Simulation summary

Formula  Case  Functional  Remark  Mean length of the stretching bonds [Å]
amorphous SiO2 with 4.1 OH/nm²  band of the symmetric Si-O stretch of O bonded to two Si (mixed with the skeletal bend at Si bonded to C, Cl and two O; the higher in wavenumber of 2 such; 3 modes per cell) at the reacting site after the step O-H* + O-Si(nPr)Cl2* → (O)2Si(nPr)Cl* + HCl (earlier: Si(nPr)Cl3 binds at O-H and loses Cl as HCl), 1.5 nm² surface cell  rev-vdW-DF2  one small patch, and a learned potential made the glass; the product may have lower forms  1.654